formula, symmetry, case, method, remark, result
SrTiVO5, "C2/c, #15", "neutral O-site vacancy (v_{O}) (site 3 of 3), 32-atom host supercell", r2SCAN meta-GGA, "doubtful: differences from other cells or methods may come from unequal k-meshes, smearings or other settings", largest local magnetic moment (spin contribution) 1.278 Bohr magnetons
SnGeBi2Te5, "R3m, #160", -, HSE06 hybrid DFT, -, calculated widest gap in the density of states around E_F 0.419 eV; calculated ε(lowest unoccupied) − ε(highest occupied) 0.419 eV
BaSi2, P6/mmm, -, HSE06 hybrid DFT, -, density of states within about 0.4 eV of the Fermi energy 0.459 states/eV per atom
Al5PSb3As, Cm, -, DFT (PBEsol), doubtful, "relative permittivity ε_r (electronic contribution, averaged over directions) 11.14; orientationally averaged refractive index in the long-wavelength limit 3.337"
Ti2Ni3CuAl2, P3m1, -, r2SCAN meta-GGA, -, density of states within about 0.4 eV of the Fermi energy 0.526 states/eV per atom
Ta2Ir2Au, "P4/mbm, #127", "neutral Au-site vacancy (V_{Au}), 30-atom host supercell", r2SCAN meta-GGA, -, density of states within about 0.4 eV of the Fermi energy 0.561 states/eV per atom
α-Zn3V2O8, -, -, TM, doubtful: it includes the strain energy of another functional's geometry, enthalpy of formation -1.95 eV atom⁻¹
ScCuZrSe4, Imma, "neutral Se vacancy (next to 1 Cu, 2 Sc and 1 Zr), 28-atom cell", r2SCAN+D3(BJ), doubtful, total spin magnetic moment of the cell 0.444 Bohr magnetons; largest local magnetic moment (spin contribution) 0.091 Bohr magnetons
Sc3Ni7B2, "C2/m, #12", -, r2SCAN meta-GGA, -, lattice parameter a 8.479 angstrom; b-axis length 4.895 angstrom; lattice constant c 7.448 angstrom
Cu4SiGeTe6, "Cm, #8", -, r2SCAN meta-GGA, -, V/N 26.4 Å³ per atom
SrPd2Sb, "Pnma, #62", "(100) face, slab thickness = 7.8 Å", r2SCAN meta-GGA, -, work function Φ 4.24 eV
BaLaTe2, "R3m, #160", "neutral Ba-site vacancy (V_{Ba}), 28-atom host supercell", DFT (PBEsol), -, density of states within about 0.4 eV of the Fermi energy 0.512 states/eV per atom
Al6AsSb5, C2, "(100) surface, 19.3 Å film", PBEsol+D3, -, electron affinity 4.26 eV
InVO4, -, "(001)-oriented film, thickness ≈ 7 Å", HSE06 hybrid DFT, -, "calculated direct gap E_g,dir 3.183 eV"
CuGeO3, -, "neutral Ge vacancy in a sheet, 30-atom cell", r2SCAN meta-GGA, not the ground state, total spin magnetic moment of the cell 2 Bohr magnetons; largest local magnetic moment (spin contribution) 0.668 Bohr magnetons
Ir, "C2/m, #12", "neutral lattice vacancy (V_{Ir}) (site 1 of 2), relative to the pure elements, supercell of 27 atoms", GAM, doubtful: it includes the strain energy of another functional's geometry, formation enthalpy 2.53 eV